Simulation summary

Calculations on KNaSrBr₄ [#74] with r2SCAN+SOC yield a valence-band spin splitting of 0.00 meV, a spin-splitting parameter α of the valence band of 0.00 eV Å, a spin splitting of the conduction band of 0.00 meV and a conduction-band spin-splitting constant α of 0.00 eV Å.
Calculations on IrIn₄S₂ [#12] with r2SCAN+rVV10 yield a bulk modulus B0 of 46 GPa.